DFT results

Task: estimate the HISS result for Pb4Cd2SnTe7 (R3m).
Answer: computed band gap 0.4 eV

Q: What does LDA give for HgLi2Br4 (I-42m) (at 1.5 gigapascals)?
A: The computed band gap is 2.1 eV.

Q: What does LAK give for GaPt2Zr2Sb (I-42d) (at 4 gigapascals)?
A: The computed band gap is 1.5 eV.

Task: estimate the rMS-RPBEl result for PtCoB2 (Amm2).
Answer: computed band gap 0.0 eV

In the lab, ZnGeN2 (Pna21) shows a band gap of 3.3 eV (approximate value).
Q: What does HSE06 give for zinc germanium nitride (ZnGeN2) (R-3m)?
A: The computed band gap is 2.1 eV.

As measured, AuGa (B31) has a band gap of 0 eV (a metal, no gap).
Q: What does HSE06 give for AuGa (I41/amd)?
A: The computed band gap is 0.0 eV.

Q: What does PBEsol give for C15b Cu4SnMg?
A: The computed band gap is 0.0 eV.

Task: estimate the PBEsol result for SrAlPdGe2 (I-4m2).
Answer: computed band gap 0.0 eV